Co3FeCe2P4 (C222) was studied in optB86b-vdW (remark: doubtful: it includes the strain energy of another functional's geometry), where its ΔEf equals -1.02 eV/atom.
Ti4NO (P2/m) (in the Ti4CO lattice) was studied in HSE (remark: without LO-TO splitting), where its highest optical phonon frequency at Γ equals 563 cm^-1.
ordered Ge0.75Si0.25 (P-4m2) (ε_[001] = -1.5%, uniaxial) was studied in GFN1-xTB (tight binding), where its E(ε) − E(0) equals 1.186 meV per atom and its uniaxial stress (tension positive) equals -1.035 GPa.
Sn2AsSe (R-3m) (on the lattice of Sn2AsTe) was studied in r²SCAN (remark: without LO-TO splitting), where its highest optical phonon frequency at Γ equals 131 cm^-1.
Within LDA, ordered Sn0.5Ge2.5N4 (F-43m) is found to have a theoretical electronic band gap of 2.22 eV.
Within GGA-PBEsol, In3Pd2Rh (P4/mmm) is found to have a lowest Γ-point phonon frequency excluding acoustic modes (imaginary reported as negative) of 69.60 cm^-1, a 300 K lattice-scattering resistivity in the basal plane of 15.96 μΩ·cm, a 300 K lattice-scattering resistivity along c of 14.65 μΩ·cm, a dimensionless electron–phonon coupling λel-ph of 0.589 and an electronic mean free path at T = 300 K of 9.969 nm.
Within HSE, RbPBr6 (C2/m) is found to have a theoretical min. direct gap of 1.720 eV.
La6AsP3Se2 (C2) (biaxially strained by +2.4% in the (100) plane) was studied in HISS+SOC, where its N(E) within ~0.4 eV of EF equals 0.275 states/eV per atom, its E(ε) − E(0) equals 12.98 meV per atom and its direction-averaged in-plane stress σip (positive for tension) equals 3.013 GPa.
Sn2LaBaO6 (Fm-3m) (in the BaLaAl2O6 lattice) was studied in r²SCAN, where its mean NN distance equals 2.083 Å and its mean bond length between the Sn site and its 6 nearest neighbours equals 1.924 Å.
Sn2MgBaTe4 (P2/m) was studied in GGA-PBEsol (remark: without LO-TO splitting), where its highest optical phonon frequency at Γ equals 153 cm^-1.
Within r²SCAN, MgCaGe (P63mc) (remark: doubtful: so small a gap may close between the k-points) is found to have a theoretical electronic band gap of 0.08 eV.
CaSrBa2O4 (P2/m) (+5.4% [100]/[010] shear strain) was studied in MACE-MPA-0+D3(BJ) (machine-learned potential), where its E(ε) − E(0) equals 7.687 meV per atom and its shear component of the stress tensor equals 2.490 GPa.